Calculated properties

At the r²SCAN level, NiPd₆Se₄ [#18] shows a calculated band gap of 0.0 eV.
According to r²SCAN, VCo₃Be₂ [#51] has a calculated band gap of 0.0 eV.
At the r²SCANh level, GeTc2O6 [P42/mnm] shows a calculated band gap of 2.2 eV.
At the HSE06 level, Nb2V4O9 [Cc] shows a calculated band gap of 1.1 eV.
At the r²SCAN level, VWN3 [Cmcm] shows a calculated band gap of 0.0 eV.
As measured, BP (F-43m) has a band gap of 2.0 eV (298 K). According to r²SCAN, boron monophosphide [#186] has a calculated band gap of 1.5 eV.
At the HSE06 level, chalcopyrite lithium aluminum ditelluride shows a calculated band gap of 3.1 eV.
At the r²SCAN level, Y₂WN₄ [#7] shows a calculated band gap of 1.8 eV.
At the r²SCAN level, BaWCu₂ [#166] shows a calculated band gap of 0.0 eV.
At the HSE06 level, Sr₃Mn₂Sc₂As₂O₅ [#139] shows a calculated band gap of 1.8 eV.
According to r²SCAN+rVV10, LaWO₅ [#14] has a calculated band gap of 3.5 eV.
According to r²SCAN+U, Mo₂O₃(OH) [#1] has a calculated band gap of 1.3 eV.